Simulation summary

| formula | symmetry | case | functional | remark | energy of adsorption per chlorine atom from 1/2 Cl2, negative when bound, neglecting zero-point vibrations [eV] |
|---|---|---|---|---|---|
| CuAl2 | I4/mcm, #140 | unsupported (101) film with a thickness of 0.75 nm, made, 12 atomic layers, both faces Al-terminated and cut 0.34 Å above the next Cu layer, with 4.3 Cl atoms/nm² adsorbed in an ordered layer on the top face | PBEsol on rescaled r2SCAN geometries | not checked against measurements | -2.33 |